DFT results

Calculations on ordered In₀.₆Al₀.₄As₀.₈Sb₀.₂ (space group R3m, no. 160) with PET-MAD-S 1.6 (machine-learned potential) yield a bulk modulus B0 of 58 GPa. Calculations on ScPtPd₂ (space group P4/mmm, no. 123) with GGA-PBEsol yield a bulk modulus B0 of 187 GPa. Calculations on CdHgZn2S4 (space group P3m1) with PET-OMAD-S+D3(BJ) (machine-learned potential) yield a bulk modulus B0 of 70 GPa. With r²SCAN, we obtain for LuScO₂ (space group R3̄m, no. 166) a bulk modulus B0 of 131 GPa. With GFN1-xTB (tight binding), we obtain for InB₄NP₄ (space group R3m, no. 160) a bulk modulus B0 of 138 GPa. Calculations on RuCuAl2 (space group Fm-3m) with DFT-LDA yield a bulk modulus B0 of 186 GPa. Calculations on PdSbAs (space group Pmn21) with GGA-PBEsol yield a bulk modulus B0 of 109 GPa. Calculations on ordered Hf₀.₂₅Zr₀.₇₅Cl₂ (space group R3m, no. 160) with BEEF-vdW yield a bulk modulus B0 of 33 GPa. With HSE, we obtain for MgHfF₆ (space group R3̄, no. 148) a bulk modulus B0 of 72 GPa. Calculations on La₃GaO (space group P4/mmm, no. 123) with HSE yield a bulk modulus B0 of 58 GPa. Calculations on AgHg2InTeSe3 (space group Cm) with GGA-PBEsol yield a bulk modulus B0 of 50 GPa. With GGA-PBEsol, we obtain for Mo₂Cu₃Ni (space group P6̄m2, no. 187) a bulk modulus B0 of 206 GPa. With PET-OMAD-S (machine-learned potential), we obtain for MgPb₂S₂Se (space group I4/mmm, no. 139) a bulk modulus B0 of 52 GPa. Calculations on BaAgZnAs₂ (space group I4̄m2, no. 119) with SevenNet-l3i5 (machine-learned potential) yield a bulk modulus B0 of 54 GPa. Calculations on CsRhTe₂ (space group R3̄m, no. 166) with PET-MAD-S 1.6 (machine-learned potential) yield a bulk modulus B0 of 40 GPa. With HSE, we obtain for CaMgZnAl (space group F4̄3m, no. 216) a bulk modulus B0 of 43 GPa.